First-principles data

baddeleyite-type hafnium oxide, F_O-Lu_Hf, charge -1, spin 1/2, on the O site with 3 Hf at a mean 2.08 Å, about C1 symmetry, nucleus: Lu with 6 O at 2.14 to 2.32 Å and 1 F at 2.23 Å, part of the defect, 4.22 Å from the atom with the most spin by HSE06 hybrid DFT => net spin within the atom's Voronoi cell 0.000 electrons
beta-Si3N4 (P63/m), interstitial Ir, charge 0, spin 1/2, about C1 symmetry, nucleus: Si with 4 N at 1.72 to 1.77 Å, 2.69 Å from the atom with the most spin by HSE06 hybrid DFT => net spin within the atom's Voronoi cell -0.004 electrons, p-orbital spin population in the atom's PAW sphere -0.002 electrons
4H-SiC (P63mc), Al on Si's site next to Be on Si's site, 4H polytype, charge -1, spin 1, on the hexagonal site of Si and the hexagonal site of Si, about C1 symmetry, nucleus: C with 2 Si at 1.84 to 1.85 Å, 1 Be at 1.85 Å and 1 Al at 2.00 Å, 3.2 Å from the atom with the most spin by r²SCAN on HSE06 geometries (remark: the ground state is unsure) => net spin within the atom's Voronoi cell 0.393 electrons
Si (silicon), B_Si-Te_Si, charge 0, spin 1/2, about Cs symmetry, nucleus: Si with 4 Si at 2.36 Å, 4.5 Å from the atom with the most spin by r²SCAN on HSE06 geometries (remark: the cell is far too small for this state; sensitive to the k-mesh) => net spin within the atom's Voronoi cell 0.002 electrons
ordered Hf0.5Zr0.5O2 (Pc, No. 7), N_O-Ta_Hf, polar orthorhombic phase, Hf and Zr in alternate (001) planes, charge -1, spin 1/2, on the O site with 2 Hf and 2 Zr at a mean 2.19 Å, about C1 symmetry, nucleus: Hf with 7 O at 2.03 to 2.29 Å, 3.82 Å from the atom with the most spin by PBEsol on HSE06 geometries => net spin within the atom's Voronoi cell 0.003 electrons
GaP (gallium phosphide), N_P-Va_Ga, charge -2, spin 1/2, about C1 symmetry, nucleus: Ga with 4 P at 2.34 to 2.38 Å, 2.34 Å from the atom with the most spin by PBEsol on HSE06 geometries => net spin within the atom's Voronoi cell 0.009 electrons
zircon-type hafnium silicate, Si_Hf-Va_Hf, charge 0, spin 1, about C1 symmetry, nucleus: Si with 4 O at 1.61 to 1.70 Å, 1.7 Å from the atom with the most spin by HSE06 hybrid DFT => net spin within the atom's Voronoi cell -0.005 electrons, PAW-sphere s spin population of the atom -0.004 electrons, p-orbital spin population in the atom's PAW sphere -0.009 electrons, d-projected spin magnetization within the atom's PAW sphere 0.002 electrons
monoclinic zirconia (P21/c, No. 14), Si_Zr-Si_Zr, charge -1, spin 1/2, about C1 symmetry, nucleus: Zr with 7 O at 2.03 to 2.31 Å, 5.79 Å from the atom with the most spin by r²SCAN on HSE06 geometries (remark: this charge is never the stable one) => net spin within the atom's Voronoi cell 0.015 electrons
InP (indium phosphide), O_P-Va_In, charge -1, spin 1/2, about Cs symmetry, nucleus: P with 3 In at 2.51 to 2.53 Å, 3.98 Å from the atom with the most spin, mean of 2 alike by DD-PBE0 on HSE06 geometries => net spin within the atom's Voronoi cell 0.032 electrons
C (carbon) (Fd-3m, No. 227), Ru_C, charge -1, spin 1/2, about C3v symmetry, nucleus: Ru with 12 C at 1.81 to 2.58 Å, part of the defect and with the most spin by HSE06 hybrid DFT => net spin within the atom's Voronoi cell 0.318 electrons, PAW-sphere s spin population of the atom 0.002 electrons, p-orbital spin population in the atom's PAW sphere 0.068 electrons, d-projected spin magnetization within the atom's PAW sphere 0.223 electrons, N_f↑ − N_f↓ in the atom's PAW sphere -0.001 electrons
Ge (germanium), S_Ge-Si_Ge, at the measured lattice, charge +1, spin 1/2, about Cs symmetry, nucleus: Ge with 4 Ge at 2.42 to 2.44 Å, 2.42 Å from the atom with the most spin by PBEsol on HSE06 geometries => net spin within the atom's Voronoi cell 0.028 electrons
GaN (gallium nitride), Sc_Ga-N_i, charge 0, spin 1/2, about C1 symmetry, nucleus: Sc with 5 N at 2.01 to 2.16 Å, part of the defect, 2.01 Å from the atom with the most spin by r²SCAN on HSE06 geometries => net spin within the atom's Voronoi cell -0.007 electrons